Computed values

According to PBEsol, monoclinic V2MnSn5Si (#5) (under biaxial strain of +3.6% in the (001) plane) (remark: doubtful) has a magnetic moment of 0.13 μB/atom.

According to r2SCAN, orthorhombic Fe14CoCd (#65) (under biaxial strain of +2.4% in the (001) plane) has a magnetic moment of 2.47 μB/atom.

At the r2SCAN level, trigonal Ti2WMoCo8 (#156) (6 GPa) shows a magnetic moment of 0.86 μB/atom.

At the HSEsol level, AlB2-type CrB2 (P6/mmm) shows a magnetic moment of 0.74 μB/atom.

At the PBEsol level, Mn2AlSi (I4/mmm) (spins alternating (100) planes) shows a magnetic moment of 0.00 μB/atom.

According to r2SCAN, TaTiCo6 (Pmm2) (+2% biaxial strain in the (001) plane) (remark: doubtful) has a magnetic moment of 0.90 μB/atom.

At the TM level, Ca3FeRuO8 (R3m) shows a magnetic moment of 0.15 μB/atom.

At the r2SCAN level, tetragonal NdScSb (#139) shows a magnetic moment of 1.68 μB/atom.

At the TM level, CsUAuS3 (Cmcm) shows a magnetic moment of 0.33 μB/atom.

At the MS-B86bl level, cubic Co3PtAl4 (#229) shows a magnetic moment of 0.23 μB/atom.

At the HSE06 level, Mg2Cu3Si-type Mn2Co3Ge (-1.5% equibiaxial strain in (11-20), other strain components zero) shows a magnetic moment of 2.22 μB/atom.

At the LDA level, tetragonal ZrTa2Fe3 (#123) (ferromagnetic configuration) shows a magnetic moment of 0.32 μB/atom.

According to PBEsol, tetragonal Co2Pd2Fe (#107) has a magnetic moment of 1.35 μB/atom.

At the HSE06 level, tetragonal Fe2NiB (#82) (+4.5% strain applied along the [100] axis) (remark: doubtful: the cells may differ in a second way, such as a distortion that only some of them made, so their differences needn't come from the stated change) shows a magnetic moment of 1.53 μB/atom.

At the r2SCAN level, Mn4Fe3Ni (I4/mmm) shows a magnetic moment of 1.75 μB/atom.

According to MN15-L, rhombohedral Co2NiPt2 (#160) has a magnetic moment of 1.20 μB/atom.